chalcopyrite AgAlSe2 was studied in DFT (r2SCAN), where its lattice constant a equals 5.999 Å and its lattice constant c equals 10.93 Å. Measurements on it find a = 5.968, c = 10.77 Å (chalcopyrite, 298 K).
The point defect Te_Se (next to 1 In and 3 Sn) in In3Sn3Se8 in R-3m, rhombohedral (substituted fraction x = 1/16) was studied in DFT (r2SCAN), where its lattice constant a equals 8.156 Å, its lattice constant c equals 21.29 Å, its mean distance from the doped site to its 4 nearest neighbours equals 2.968 Å and its change in volume per atom equals 1.185 %.
Within DFT (r2SCAN), CaMg2Al2N4 in Cm is found to have a lattice constant a of 11.28 Å, a lattice constant b of 3.265 Å and a lattice constant c of 8.025 Å.
Within hybrid DFT (HSE06), a free-standing 2D crystal of ZrS2 is found to have a lattice constant a of 3.678 Å and a height between the outermost atoms of 2.866 Å.
P substituting for Si (site 7 of 9) in Ge7Si9 in Cm (11.1% P) was studied in DFT (r2SCAN), where its lattice constant a equals 12.88 Å, its lattice constant b equals 3.940 Å, its lattice constant c equals 13.47 Å, its mean distance from the doped site to its 4 nearest neighbours equals 2.375 Å and its change in volume per atom equals -0.730 %.
TiNb4 in C2/m, monoclinic was studied in DFT (r2SCAN), where its lattice constant a equals 13.82 Å, its lattice constant b equals 4.611 Å, its lattice constant c equals 2.829 Å, its density equals 7.821 g/cm³, its mean distance to the nearest neighbour equals 2.809 Å and its β of the conventional cell equals 98.86 °.
Ru3Ir3Co in R3m, rhombohedral was studied in DFT (PBEsol), where its lattice constant a equals 2.671 Å, its lattice constant c equals 45.25 Å, its density equals 16.73 g/cm³, its mean distance to the nearest neighbour equals 2.620 Å and its shortest distance between two atoms equals 2.577 Å.
Within DFT (r2SCAN), the point defect Ni_Co in Nb2Fe3Co in R-3m, rhombohedral (substituted fraction x = 1/4) is found to have a lattice constant a of 4.876 Å, a lattice constant c of 11.88 Å, a mean distance from the doped site to its 6 nearest neighbours of 2.448 Å and a change in volume per atom of -0.292 %.